Computed values

We ran DFT-LDA on polar o-HfO$_2$ with 3.12% of the cations replaced by Ca and 1.56% of the O sites left vacant as compensation ((111) film, -1% biaxial strain, Hf$_{31}$CaO$_{63}$ SQS cell, single domain, axis 1 = long axis, axis 3 ∥ P (fluorite reference)) (remark: not checked against measurements) and found that its d33,f (clamped film, out-of-plane) is -2.05 pm/V. When polar orthorhombic (Pca21) Hf0.5Zr0.5O2 with Y on 6.25% of the cation sites and Ta on 6.25% of the cation sites ((001) film at +2% biaxial strain, one quasi-random Hf14Zr14Y2Ta2O64 cell, single domain, axis 1 the long one and 3 along the polarization as counted from fluorite) is calculated with r²SCAN (remark: not checked against measurements), the d33,f (clamped film, out-of-plane) is -7.12 pm/V. When polar orthorhombic (Pca21) Hf0.5Zr0.5O2 with La on 6.25% of the cation sites and compensating vacancies on 1.56% of the O sites ((111) film at -3% biaxial strain, one quasi-random Hf15Zr15La2O63 cell, single domain, axis 1 the long one and 3 along the polarization as counted from fluorite) is calculated with r²SCAN (remark: not checked against measurements), the d33,f (clamped film, out-of-plane) is -8.74 pm/V. When wurtzite GaN co-doped with Ca (8.33% of cation sites) and Si (8.33% of cation sites) ((0001) film, -2% epitaxial strain, one Ga$_{40}$Ca$_4$Si$_4$N$_{48}$ SQS supercell, single-domain state) is calculated with GGA-PBEsol (remark: the same calculation in r2SCAN+rVV10 missed its lab check), the d33,f (clamped film, out-of-plane) is 1.26 pm/V. When Pca21 Al:HfO$_2$ (12.5% Al on the cation sublattice, 3.12% compensating V_O on the O sublattice, dopants filling adjacent (001) cation planes in sequence) (σ = 0, Hf$_{28}$Al$_4$O$_{62}$ simulation cell, monodomain, direction 1 = longest axis, direction 3 = +P defined from the fluorite structure) is calculated with GGA-PBEsol (remark: not checked against measurements), the d33,f (clamped film, along c) is -3.14 pm/V. When wurtzite GaN co-doped with Mg (8.33% of cation sites) and Hf (8.33% of cation sites) ((0001) film, +2% epitaxial strain, one Ga$_{40}$Mg$_4$Hf$_4$N$_{48}$ SQS supercell, single-domain state) is calculated with GGA-PBEsol (remark: the same calculation in r2SCAN+rVV10 missed its lab check), the d33,f (clamped film, out-of-plane) is 5.83 pm/V. When w-AlN:In with In at 8.33% of cation sites ((0001) film, +2% epitaxial strain, one Al$_{44}$In$_4$N$_{48}$ SQS supercell, single-domain state) is calculated with r2SCAN+rVV10 (remark: this method missed its lab check), the d33,f (clamped film, out-of-plane) is 5.76 pm/V. When polar orthorhombic (Pca21) ZrO2 with uncompensated vacancies on 3.12% of the O sites ((111) film at -2% biaxial strain, Zr32O62 cell, single domain, axis 1 the long one and 3 along the polarization as counted from fluorite) is calculated with r2SCAN+rVV10 (remark: not checked against measurements), the d33,f (clamped film, out-of-plane) is -3.39 pm/V. When w-GaN:Sc with Sc at 16.7% of cation sites ((0001) film, -3% epitaxial strain, one Ga$_{40}$Sc$_8$N$_{48}$ SQS supercell, single-domain state) is calculated with DFT-LDA (remark: the same calculation in r2SCAN+rVV10 missed its lab check), the d33,f (clamped film, out-of-plane) is 1.52 pm/V. When wurtzite AlN with Gd on 8.33% of the cation sites ((0001) film at 0% biaxial strain, one quasi-random Al44Gd4N48 cell, single domain) is calculated with r²SCAN (remark: the same calculation in r2SCAN+rVV10 missed its lab check), the d33,f (clamped film, out-of-plane) is 4.69 pm/V. When wurtzite GaN with Zn on 16.7% of the cation sites and Zr on 16.7% of the cation sites ((0001) film at +2% biaxial strain, one quasi-random Ga32Zn8Zr8N48 cell, single domain) is calculated with r²SCAN (remark: the same calculation in r2SCAN+rVV10 missed its lab check), the d33,f (clamped film, out-of-plane) is 9.24 pm/V. When w-Al$_{0.67}$Sc$_{0.33}$N:La with La at 16.7% of cation sites ((0001) film, 0% epitaxial strain, one Al$_{24}$Sc$_{16}$La$_8$N$_{48}$ SQS supercell, single-domain state) is calculated with GGA-PBEsol (remark: the same calculation in r2SCAN+rVV10 missed its lab check), the d33,f (clamped film, out-of-plane) is 12.61 pm/V. When polar orthorhombic (Pca21) Hf0.75Zr0.25O2 with La on 12.5% of the cation sites and compensating vacancies on 3.12% of the O sites (stress-free, one quasi-random Hf21Zr7La4O62 cell, single domain, axis 1 the long one and 3 along the polarization as counted from fluorite) is calculated with HSE (remark: not checked against measurements; the polar phase is strongly distorted; functionals disagree widely), the d33,f (clamped film, along c) is -1.56 pm/V. We ran r2SCAN+rVV10 on polar o-Hf$_{0.5}$Zr$_{0.5}$O$_2$ with 6.25% of the cations replaced by Gd and 1.56% of the O sites left vacant as compensation ((001) film, +3% biaxial strain, Hf$_{15}$Zr$_{15}$Gd$_2$O$_{63}$ SQS cell, single domain, axis 1 = long axis, axis 3 ∥ P (fluorite reference)) (remark: not checked against measurements) and found that its d33,f (clamped film, out-of-plane) is -8.19 pm/V. We ran GGA-PBEsol on wurtzite AlN with Sc on 33.3% of the cation sites ((0001) film at -3% biaxial strain, one quasi-random Al32Sc16N48 cell, single domain) (remark: not checked against measurements) and found that its d33,f (clamped film, out-of-plane) is 5.77 pm/V. We ran r²SCAN on polar o-ZrO$_2$ with 6.25% of the cations replaced by Ga and 1.56% of the O sites left vacant as compensation ((001) film, -3% biaxial strain, Zr$_{30}$Ga$_2$O$_{63}$ SQS cell, single domain, axis 1 = long axis, axis 3 ∥ P (fluorite reference)) (remark: not checked against measurements; functionals disagree widely) and found that its d33,f (clamped film, out-of-plane) is 0.33 pm/V. When wurtzite AlN co-doped with Ca (8.33% of cation sites) and Ti (8.33% of cation sites) ((0001) film, -1% epitaxial strain, one Al$_{40}$Ca$_4$Ti$_4$N$_{48}$ SQS supercell, single-domain state) is calculated with GGA-PBEsol (remark: the same calculation in r2SCAN+rVV10 missed its lab check), the d33,f (clamped film, out-of-plane) is 5.22 pm/V. We ran DFT-LDA on polar orthorhombic (Pca21) ZrO2 with Al on 12.5% of the cation sites, Ti on 6.25% of the cation sites and compensating vacancies on 3.12% of the O sites (stress-free, one quasi-random Zr26Al4Ti2O62 cell, single domain, axis 1 the long one and 3 along the polarization as counted from fluorite) (remark: not checked against measurements) and found that its d33,f (clamped film, along c) is -6.43 pm/V. We ran DFT-LDA on w-GaN:In with In at 16.7% of cation sites ((0001) film, -1% epitaxial strain, one Ga$_{40}$In$_8$N$_{48}$ SQS supercell, single-domain state) (remark: the same calculation in r2SCAN+rVV10 missed its lab check) and found that its d33,f (clamped film, out-of-plane) is 2.02 pm/V. We ran GGA-PBEsol on w-AlN:In with In at 16.7% of cation sites ((0001) film, +3% epitaxial strain, one Al$_{40}$In$_8$N$_{48}$ SQS supercell, single-domain state) (remark: the same calculation in r2SCAN+rVV10 missed its lab check) and found that its d33,f (clamped film, out-of-plane) is 7.62 pm/V. We ran r²SCAN on w-ZnO:Mg with Mg at 50% of cation sites ((0001) film, -1% epitaxial strain, one Zn$_{24}$Mg$_{24}$O$_{48}$ SQS supercell, single-domain state) (remark: the same calculation in r2SCAN+rVV10 missed its lab check) and found that its d33,f (clamped film, out-of-plane) is 6.32 pm/V. We ran r²SCAN on polar o-ZrO$_2$ with 6.25% of the cations replaced by Er and 1.56% of the O sites left vacant as compensation ((001) film, 0% biaxial strain, Zr$_{30}$Er$_2$O$_{63}$ SQS cell, single domain, axis 1 = long axis, axis 3 ∥ P (fluorite reference)) (remark: not checked against measurements) and found that its d33,f (clamped film, out-of-plane) is -3.44 pm/V. We ran GGA-PBEsol on wurtzite AlN with Ca on 16.7% of the cation sites and Hf on 16.7% of the cation sites ((0001) film at -2% biaxial strain, one quasi-random Al32Ca8Hf8N48 cell, single domain) (remark: the same calculation in r2SCAN+rVV10 missed its lab check) and found that its d33,f (clamped film, out-of-plane) is 5.50 pm/V. We ran r²SCAN on polar orthorhombic (Pca21) Hf0.5Zr0.5O2 with Sc on 6.25% of the cation sites and compensating vacancies on 1.56% of the O sites ((111) film at +2% biaxial strain, one quasi-random Hf15Zr15Sc2O63 cell, single domain, axis 1 the long one and 3 along the polarization as counted from fluorite) (remark: not checked against measurements) and found that its d33,f (clamped film, out-of-plane) is 0.20 pm/V. We ran r²SCAN on polar orthorhombic (Pca21) Hf0.5Zr0.5O2 with Sn on 18.8% of the cation sites (stress-free, one quasi-random Hf13Zr13Sn6O64 cell, single domain, axis 1 the long one and 3 along the polarization as counted from fluorite) (remark: not checked against measurements) and found that its d33,f (clamped film, along c) is -7.17 pm/V. We ran DFT-LDA on wurtzite GaN with Y on 33.3% of the cation sites ((0001) film at +1% biaxial strain, one quasi-random Ga32Y16N48 cell, single domain) (remark: the same calculation in r2SCAN+rVV10 missed its lab check) and found that its d33,f (clamped film, out-of-plane) is 10.51 pm/V. When wurtzite ZnO with Be on 8.33% of the cation sites ((0001) film at -1% biaxial strain, one quasi-random Zn44Be4O48 cell, single domain) is calculated with r²SCAN (remark: the same calculation in r2SCAN+rVV10 missed its lab check), the d33,f (clamped film, out-of-plane) is 4.34 pm/V. We ran GGA-PBEsol on polar o-HfO$_2$ with 6.25% of the cations replaced by Sr and 3.12% of the O sites left vacant as compensation ((001) film, 0% biaxial strain, Hf$_{30}$Sr$_2$O$_{62}$ SQS cell, single domain, axis 1 = long axis, axis 3 ∥ P (fluorite reference)) (remark: not checked against measurements) and found that its d33,f (clamped film, out-of-plane) is -3.75 pm/V. When polar o-ZrO$_2$ with 6.25% of the cations replaced by Nd and 1.56% of the O sites left vacant as compensation ((001) film, +2% biaxial strain, Zr$_{30}$Nd$_2$O$_{63}$ SQS cell, single domain, axis 1 = long axis, axis 3 ∥ P (fluorite reference)) is calculated with GGA-PBEsol (remark: not checked against measurements), the d33,f (clamped film, out-of-plane) is -6.89 pm/V. We ran GGA-PBEsol on Sn-doped wurtzite Zn$_{0.67}$Mg$_{0.33}$O with Sn on 2.08% of cation sites and charge-compensating vacancies on 2.08% of cation sites (unstressed single-domain crystal, disorder represented by a single Zn$_{30}$Mg$_{16}$SnO$_{48}$ quasirandom cell) (remark: the same calculation in r2SCAN+rVV10 missed its lab check; linear only in small strains; functionals disagree widely) and found that its d33,f (clamped film, along c) is 15.40 pm/V. When polar o-Hf$_{0.5}$Zr$_{0.5}$O$_2$ with 6.25% of the cations replaced by Lu and 1.56% of the O sites left vacant as compensation ((001) film, +2% biaxial strain, Hf$_{15}$Zr$_{15}$Lu$_2$O$_{63}$ SQS cell, single domain, axis 1 = long axis, axis 3 ∥ P (fluorite reference)) is calculated with DFT-LDA (remark: not checked against measurements), the d33,f (clamped film, out-of-plane) is -5.64 pm/V. We ran GGA-PBEsol on polar orthorhombic (Pca21) Hf0.5Zr0.5O2 with Mg on 3.12% of the cation sites and compensating vacancies on 1.56% of the O sites ((001) film at +1% biaxial strain, one quasi-random Zr16Hf15MgO63 cell, single domain, axis 1 the long one and 3 along the polarization as counted from fluorite) (remark: not checked against measurements) and found that its d33,f (clamped film, out-of-plane) is -4.47 pm/V.